Compound; System; Theory; Remark; Core-level O 1s binding energy (from the vacuum level of the adsorbate-free surface, calibrated to one measured line) [eV]; Core-level O 1s binding-energy shift (relative to the substrate's own line) [eV]
hydroxylated α-cristobalite SiO2(101) (single silanols, 4.9 OH/nm²); "O atom (bonded to C and Ta; one of 5 alike) of intact adsorbed Ta(OEt)5, surface concentration Γ = 0.61 nm⁻²"; PBEsol ΔSCF on r²SCAN+rVV10 geometries; its lab check passed, but had no case like this; 536.60; -1.35
hydroxylated monoclinic ZrO2(-111), with 4.5 bridging OH per nm²; "surface O atom (bonded to H and Zr, and to Hf of the adsorbate; 0.9 Å above the adsorbate-free surface's top heavy atom) beside intact adsorbed HfCl4, coverage 0.75 per nm²"; PBEsol ΔSCF on r²SCAN+rVV10 geometries; "its lab check passed, but had no case like this; a bond of the surface opens"; 536.59; 1.76
bare α-Al2O3(0001); "surface O atom (bonded to 3 Al, and to Al of the adsorbate; level with the adsorbate-free surface's top heavy atom; one of 3 alike) beside reacted AlMe3 (split into CH3Al (on O) and 2 × CH3 (on Al)), coverage 0.73 per nm²"; PBEsol ΔSCF on r²SCAN+rVV10 geometries; "its lab check passed, but had no case like this; other products may be lower"; 536.18; 0.72
OH-terminated m-HfO2(-111) (terminal OH: 2.3 nm⁻², bridging OH: 2.3 nm⁻²); "O atom (in C5H13O2Si; bonded to C and Si, and to Hf of the surface; one of 2 alike) of the adsorbed product of the step O-H* + Si(nPr)(OMe)3 → O-Si(nPr)(OMe)2* + MeOH, surface concentration Γ = 0.76 nm⁻²"; PBEsol ΔSCF on r²SCAN+rVV10 geometries; "its lab check passed, but had no case like this; the product may have lower forms"; 537.40; 2.05